First-principles data

Q: What does HSE06-D3(BJ)//r2SCAN+rVV10 give for the reaction O-H* + Ru(dmpd)2 → O-Ru(dmpd)* + Hdmpd (Ru(dmpd)2 = bis(2,4-dimethylpentadienyl)ruthenium) at a full inhibitor layer of (dimethylamino)trimethylsilane (bound by SiMe3(NMe2) + H* → SiC3H9* + C2H7N; 0.7 per nm²) on methylated amorphous SiO2 (a model of SiOCH), with 2.8 Si-CH3 and 1.4 OH per nm² (1.45 nm² cell) (remark: not checked against measurements; one patch of a glass that a learned potential made; the slab may have a lower form)?
A: The apparent barrier (transition state vs. separated reactants) is 1.04 eV, the activation barrier from the adsorbed state is 1.79 eV, the ΔE_TS = E_TS(with inhibitor) − E_TS(without inhibitor), best site on each surface is 0.69 eV, the reaction energy from the separated reactants to the adsorbed products is 0.38 eV and the overall reaction energy, separated reactants to separated products is 1.21 eV.

Q: What does HSE06 on r2SCAN geometries give for an H atom (neighbours Ga at 1.63 Å (which has 3 O), Ga at 1.91 Å (4 O); nearest O at 2.45 and 2.70 Å) at an O vacancy holding two H (charge 0; as two H on metals; the missing O was bonded to 1 In and 2 Ga; nearest metals Ga at 1.9 Å, Ga at 2.0 Å, In at 2.2 Å, In at 3.2 Å and Ga at 3.2 Å) in amorphous In-Ga-O with In:Ga = 1:1 (remark: such values missed their lab check, which had only other elements; a learned potential made the glass)?
A: The ²H NMR quadrupolar coupling parameter C_Q is 0.082 MHz and the quadrupolar asymmetry is 0.09.

Q: What does DFT-PBEsol give for polar o-Hf0.5Zr0.5O2 with 3.12% of the cations replaced by Mg and 1.56% of the O sites left vacant as compensation ((111) film at -1% biaxial strain, one quasi-random Zr16Hf15MgO63 cell, uniform polarization reversal through the tetragonal structure) (remark: not checked against measurements)?
A: The polarization switching barrier is 48.6 meV per formula unit, the ΔE(reversed − initial), same dopant site occupancy is 11.3 meV per formula unit and the P_sp (half the switching charge along c) is 51.8 μC/cm².

Task: estimate the r2SCAN + T-matrix and Boltzmann transport result for a C atom occupying a Ge lattice site in zinc-blende Ge0.5Si0.5 (ordered model, neutral, 1e20 defects/cm³) (remark: this method missed its lab check; the real, disordered material conducts heat much less well).
Answer: lattice thermal conductivity reduction at room temperature 42 % and defect contribution to the thermal resistivity at room temperature 5.6 m K/kW

Q: What does RPBE//rev-vdW-DF2 give for the reaction CHNH2* → CNH2* + H* on Si-terminated ZrSi2(021) (axes c < a < b) (remark: not checked against measurements)?
A: The ΔE of reaction with adsorbates at infinite separation is 0.39 eV.

Task: estimate the harmonic transition-state theory on RPBE//rev-vdW-DF2 result for the reaction Si3H8* → SiH3SiH2* + SiH3* on Si-terminated tetragonal MoSi2(112) precovered with 16.9 Si per nm² (1.24 nm² cell) (remark: the surface itself rearranges; the layer rearranges into a lower form than its reference; the layer has a lower arrangement that the search missed; counts from the reactant's rearranged layer).
Answer: log10 of the reverse rate constant in s⁻¹ at 300 °C, per site at unit coverages -8.4

Q: What does LC-ωPBE-D3(BJ)/SMD//B3LYP-D4 give for the acid attack by aqueous H3O⁺ that hydrolyzes the Si-O bond of the Si oxynitride model cluster Si(NH2)3-OSiH3 (3 further explicit waters, etchant at 1 mol/L, associative path) (remark: this method missed its lab check)?
A: The G(reactant complex) − G(separated reactants) at 25 °C is -20.6 kJ mol⁻¹, the Gibbs free energy of the first transition state (Si-O bond formation) relative to the separated reactants at 25 °C is 1.7 kJ mol⁻¹, the G_rel of the 1st intermediate (adduct, T = 25 °C, referenced to separated reactants) is -28.3 kJ mol⁻¹, the Gibbs energy ΔG at 25 °C of transition state 2 (3 hydrogen transfers) referenced to infinitely separated reactants is -2.8 kJ mol⁻¹, the free energy of intermediate 2 (an adduct) with respect to the isolated reactants at 25 °C is -82.3 kJ mol⁻¹ and the free energy of TS3 with respect to the isolated reactants at 25 °C for Si–O bond formation with 2 hydrogen transfers is -21.6 kJ mol⁻¹.

Q: What does DFT-HSE06 give for a Cu atom occupying a Si lattice site in 4H-CSi in #186 (4H polytype, charge -2, spin 1/2, on the hexagonal site of Si, about Cs symmetry, nucleus: Cu with 4 C at 2.01 to 2.05 Å, part of the defect and with the most spin) (remark: transition-metal guests' couplings missed their lab check; the orbital term is left out, and may be large)?
A: The ⁶³Cu anisotropic hyperfine constant b (A∥ = a + 2b) is -170 MHz.

Task: estimate the rev-vdW-DF2 result for the AbC/AcB structure of antiparallel (AP) bilayer SnSe2 (sites lettered from the bottom, anions in capitals) (remark: not checked against measurements).
Answer: electrostatic potential step Δφ across the slab (vacuum above minus below) 31.6 mV, rigid-layer shear (C) mode frequency 18.7 cm⁻¹, layer-breathing mode (LBM) frequency for rigid layers 27.2 cm⁻¹ and change in average atomic-site electrostatic potential from the bottom layer to the top layer 36.3 mV

Task: estimate the PBEsol on HSE06 geometries result for a missing Mg atom complexed with interstitial H in rock-salt MgO (charge +1, spin 1, about Cs symmetry, nucleus: O with 5 Mg at 2.12 to 2.23 Å, 2.96 Å from the atom with the most spin) (remark: HSE06, which gave the structure, may spread the hole too far).
Answer: a_iso(¹⁷O) -9.67 MHz, anisotropic part b of the ¹⁷O hyperfine interaction (A∥ = a_iso + 2b) -28.9 MHz, ¹⁷O C_Q -6.73 MHz and spin-up minus spin-down electron count in the atom's Voronoi cell 0.434 electrons

Q: What does optB88-vdW//r2SCAN+rVV10 give for tetrakis(dimethylamido)hafnium adsorbed on a full inhibitor layer of acetic acid (bound by AcOH + OH* → C2H3O2* + H2O; 3.4 per nm²), less one molecule per cell, on model native oxide of W: a-WO3, 4.1 OH nm⁻² (1.46 nm² cell) (remark: not checked against measurements; one patch of a glass that a learned potential made)?
A: The energy of molecular adsorption, with negative values meaning bound is -1.70 eV.

Q: What does ωB97M(2)//PBE0-D3(BJ) give for the gas-phase reaction TiCp2(OH)2 → TiCp2(OH) + OH (remark: not checked against measurements)?
A: The BDE_298 is 338.2 kJ mol⁻¹.

Task: estimate the rev-vdW-DF2 result for an adlayer of dmpd on Ru(10-15) (1.35 nm² cell, dmpd: 2,4-dimethylpentadienyl) (remark: not checked against measurements).
Answer: mean reaction energy per adsorbate for forming the adlayer from CH4(g) and H2(g), at 0.7 nm⁻² 3.12 eV, mean reaction energy per adsorbate for forming the adlayer from CH4(g) and H2(g), at 1.5 nm⁻² 3.33 eV, mean reaction energy per adsorbate for forming the adlayer from CH4(g) and H2(g), at 2.2 nm⁻² 4.27 eV and mean reaction energy per adsorbate for forming the adlayer from CH4(g) and H2(g), at 3.0 nm⁻² 4.85 eV

Q: What does HISS give for a near-interface Si dangling bond with three N back-bonds at Si3N4 on both polar faces of GaN (5.1 Å into the amorphous Si3N4 from interface 2, the N face, (000-1), of GaN against Si3N4) (remark: one site in one model; the glass itself may hold the carrier; the same calculation in HSE06 missed its lab check)?
A: The E_t − E_v (0/-1), GaN is 3.48 eV.

Q: What does DLPNO-CCSD(T)/CBS//B3LYP-D4 plus ωB97M-V/SMD solvation give for the process NH2OH + Si(OH)3(OSiF(OH)2) → SiF(OH)2(ONH2) + Si(OH)4 in the aqueous phase (undissociated molecules at 1 mol/L in pure water, no explicit solvent) (remark: checked against only a few measurements)?
A: The ΔG_rxn at 25 °C is 18.0 kJ mol⁻¹.

Task: estimate the DFT-r2SCAN result for an O atom (bonded to 1 In, 1 Ga and 1 Zn; 3.40 Å from the defect) at an O vacancy holding two H (charge +2; as one H on metal and a hydroxyl; the missing O was bonded to 2 In and 1 Ga; nearest metals Ga at 1.8 Å, In at 2.4 Å, Zn at 2.9 Å, In at 3.0 Å and In at 3.7 Å) in amorphous InGaZnO4 generated with a cooling rate of 270 K/ps (remark: not checked against measurements; a learned potential made the glass; without the cell's charged background, about 0.2 eV higher per unit of positive charge; with the core hole its sign may differ).
Answer: initial-state chemical shift of the O 1s binding energy from its mean in the defect-free film 0.08 eV and initial-state ΔBE(O 1s) vs. the same atom without the defect 0.05 eV

Q: What does scalar-relativistic PBE0 give for an isolated pair of neutral Ba and Re atoms (lowest electronic state found, relative to the separate atoms) (remark: not checked against measurements; lacks spin-orbit coupling, which matters here)?
A: The interaction energy ΔE_int at 1.2 Å is 131.4 eV, the interaction energy ΔE_int at 1.3 Å is 84.49 eV, the interaction energy ΔE_int at 1.4 Å is 54.10 eV, the interaction energy ΔE_int at 1.5 Å is 33.97 eV, the interaction energy ΔE_int at 1.6 Å is 20.91 eV and the interaction energy ΔE_int at 1.8 Å is 7.173 eV.

Q: What does r2SCAN ΔSCF on r2SCAN+rVV10 geometries give for a surface Hf atom (bonded to 6 O, and to Br of the adsorbate; 1.7 Å below the adsorbate-free surface's top heavy atom; one of 2 alike) beside the adsorbed product of the step O-H* + HfBr4 → O-HfBr3* + HBr on hydroxylated monoclinic HfO2(-111) surface (2.3 terminal OH/nm², 2.3 bridging OH/nm²) (coverage 0.76 per nm²) (remark: its lab check passed, but had no case like this; its calibration, in a metal, may not carry over; the product may have lower forms; less sure for a transition metal in a compound)?
A: The hafnium 4f7/2 ionisation energy referred to the adsorbate-free surface's vacuum level after calibration against a single measured line is 21.43 eV.

Q: What does r2SCAN+rVV10 give for one nickel atom on a free-standing graphene sheet with a single carbon vacancy (remark: this method missed its lab check)?
A: The E_ads at the most favorable site, referenced to the isolated atom, positive for binding is 6.65 eV, the saddle-point energy for permeation relative to the free atom is -4.68 eV, the relative energy of the deepest site (zero: Ni atom in its bulk) is -1.80 eV, the transition-state energy for passing through the sheet, relative to bulk Ni is 0.17 eV, the energy at the most stable site relative to an adatom on the pristine sheet is -5.45 eV and the E_TS for penetration vs. adatom on the pristine sheet is -3.49 eV.

Task: estimate the r2SCAN+rVV10 + harmonic transition-state theory on rescaled rev-vdW-DF2 geometries and vibrations result for inward H diffusion at Pt(111) (the most weakly bound atom of an adsorbed layer of 14.8 H atoms/nm² (7 per cell), with the others left on the surface, from its most stable site on the surface to that up to 2.15 Å deep, no tunneling) (remark: not checked against measurements).
Answer: log₁₀ k (T = 200 °C, k in s⁻¹) 2.7, log₁₀ k (T = 300 °C, k in s⁻¹) 4.5 and log₁₀ k (T = 400 °C, k in s⁻¹) 5.7

Q: What does DFT-r2SCAN give for a silicon dangling bond (three carbon neighbors) with added fluorine near the interface between SiO2 and the polar faces of 4H-SiC (model 2) (0.8 Å into the 4H-SiC from interface 1, the Si face, (0001), of 4H-SiC against SiO2) (remark: one site in one model; the site was built around H, so may be tight; a lower structure may be missing; not checked against measurements)?
A: The ΔE_pass (molecular F2 reference, E_F at 4H-SiC midgap, negative if exothermic) is -5.36 eV and the passivation reaction energy (negative if exothermic) from HF, releasing 1/2 H2 (Fermi level at mid-gap of 4H-SiC) is -2.55 eV.

Q: What does r2SCAN+rVV10 give for wurtzite AlN with Mg on 16.7% of the cation sites and Hf on 16.7% of the cation sites ((0001) film at -1% biaxial strain, one quasi-random Al32Mg8Hf8N48 cell)?
A: The ECN(N) is 3.8 and the mean N bond length is 1.932 Å.

Q: What does r2SCAN+rVV10 give for bis(cyclopentadienyl)ruthenium adsorbed on a full inhibitor layer of butanal (bound by butanal → C4H7O* + ½ H2; 5.6 per nm²), less one molecule per cell, on bare TiN(100) (1.78 nm² cell)?
A: The shortest distance from the molecule's C to an inhibitor's H is 2.51 Å, the h(Ru) of the precursor above the uppermost heavy atom of the unperturbed layer is 1.1 Å and the net Bader charge on the adsorbed molecule is 0.02 e.

Task: estimate the HISS result for the H interstitial at the SiO2/Si0.5Ge0.5(001) interface (Si0.5Ge0.5 strained to Si) (5.6 Å into the amorphous SiO2 from interface 1, bonded to 1 O at charge +1, bonded to 1 Si at charge -1) (remark: one site in one model; shallow levels aren't counted; its depth differs with its charge).
Answer: charge state with minimum formation energy at the Si0.5Ge0.5 VBM 1 e and stable charge state at the CBM of Si0.5Ge0.5 -1 e